optB88-vdW//r2SCAN+rVV10 gives the reaction [C3H7Cl2Si]* + HfCp(NMe2)3 → NMe2* + [C3H7Cl2Si]Hf(C5H5)(NMe2)2* (HfCp(NMe2)3 = (cyclopentadienyl)tris(dimethylamido)hafnium) at a full inhibitor layer of trichloro(propyl)silane (bound by Si(nPr)Cl3 → SiC3H7Cl2* + Cl*; 2.0 per nm²) on bare Cu(111) (1.48 nm² cell) (remark: not checked against measurements; a product has no bond to the surface, and might desorb; other bonds change too) a reaction energy before product desorption, relative to the separated reactants of -0.72 eV.
RPBE//rev-vdW-DF2 predicts that the elementary step Ta(CH3O)4* + * → Ta(CH3O)3* + CH3O* on Al-terminated Al3Ta(110) (remark: this method puts whole depositions too far uphill) has a ΔE_rxn (species adsorbed separately) of 0.22 eV.
rev-vdW-DF2 gives CH3N(CH2)CH3* → CH3N(CH2)CH2* + H* on the Al-terminated RuAl(100) surface (remark: not checked against measurements) a ΔE_rxn (species adsorbed separately) of 0.14 eV.
r2SCAN+rVV10 gives the reaction SnH4(g) + H* → SnH3* + H2(g) (exchange with a surface group; the two bonds swap partners) at a surface Ge atom on Ge(110)-H surface (1.36 nm² cell) (remark: not checked against measurements; other bonds change too; the product isn't quite the equation's) an energy of reaction between isolated reactants and isolated products of 0.31 eV, a pre-desorption reaction energy, from separated reactants to adsorbed products of 0.28 eV and an E_des of the gaseous product of 0.04 eV.
r2SCAN+rVV10//rev-vdW-DF2 gives the WH2* + H* → WH* + H2* step on the (110) surface of W (remark: this method puts whole depositions too far uphill) a ΔE_rxn (species adsorbed separately) of 1.43 eV.
r2SCAN+rVV10//rev-vdW-DF2 predicts that the reaction CH3O* → HCHO* + H* on Al/Co-terminated CoAl(110) (remark: not checked against measurements; the slab's lower magnetic state isn't used) has a ΔE_rxn (species adsorbed separately) of -0.27 eV.
r2SCAN+rVV10//rev-vdW-DF2 gives the reaction of surface-bound SiH4 with one bromine adatom to yield SiH3 and HBr, both adsorbed, on the Si-terminated (210) face of TiSi (b axis shortest, a axis longest) (remark: not checked against measurements) a ΔE_rxn (species adsorbed separately) of 1.22 eV.
RPBE//r2SCAN+rVV10 gives the reaction Et2S2 → C2H5S* + C2H5S* (Et2S2 = diethyl disulfide) on bare TiN(100) (1.16 nm² cell) (remark: not checked against measurements) a reaction energy from the separated reactants to the adsorbed products, with the surface annealed of -1.29 eV.
RPBE//rev-vdW-DF2 predicts that the dissociation of adsorbed SiHCl2 into adsorbed SiHCl and adsorbed Cl on the Ru/Si-terminated (110) surface of CsCl-type RuSi (remark: not checked against measurements) has a ΔE_rxn (species adsorbed separately) of 0.67 eV.
optB88-vdW//rev-vdW-DF2 predicts that the reaction cyclo[CCHCHCHCH]* → cyclo[CCCHCHCH]* + H* on Mo/Si-terminated tetragonal MoSi2(110) (remark: not checked against measurements) has a ΔE_rxn (species adsorbed separately) of -0.56 eV.
r2SCAN+rVV10 gives the reaction SiMe3* → SiMe2* + Me* (further dissociation; following SiMe3(NMe2) → SiMe3* + NMe2*; the grafted Si is bonded to one Pt of the surface) on bare Pt(111) (1.07 nm² cell) (remark: not checked against measurements; its electronic state is in doubt; the initial surface has a lower form) a reaction energy of 0.08 eV and an E_rxn to the product, at the best site located of -0.58 eV.
r2SCAN+rVV10//rev-vdW-DF2 predicts that the reaction Si2H6* → 2 SiH3* on Si/Ti-terminated C54-TiSi2(131) (axes a < b < c) (remark: not checked against measurements) has a ΔE_rxn (species adsorbed separately) of -1.52 eV.
ωB97M-V//r2SCAN+rVV10 gives the reaction HfCl4 → HfCl3* + Cl* at a full inhibitor layer of methanesulfonic acid (bound by MeSO3H + OH* → CH3SO3* + H2O; 4.2 per nm²), less one molecule per cell, on amorphous HfO2 with 6.7 OH per nm² (1.19 nm² cell) (remark: not checked against measurements; one patch of a glass that a learned potential made; other bonds change too; the reference layer relaxed to a lower form) a reaction energy before product desorption, relative to the separated reactants of -0.80 eV.
optB88-vdW//rev-vdW-DF2 predicts that the reaction Pt(CH3)3(Cp)* → Pt(CH3)2(Cp)* + CH3* on Si-terminated PtSi(011) (axes b < a < c) (remark: this method puts whole depositions too far uphill) has a ΔE_rxn (species adsorbed separately) of -2.93 eV.
rev-vdW-DF2 predicts that the splitting of an adsorbed O2 molecule into 2 O adatoms on Ir(111) (remark: not checked against measurements) has a ΔE_rxn (species adsorbed separately) of -2.37 eV.
r2SCAN+rVV10//rev-vdW-DF2 gives the reaction MoCp(CO)2(NO)* + O* → Mo(CO)2(NO)* + cyclo[CH(O)CHCHCHCH]* on Mo(110) (remark: this method puts whole depositions too far uphill) a ΔE_rxn (species adsorbed separately) of 1.86 eV.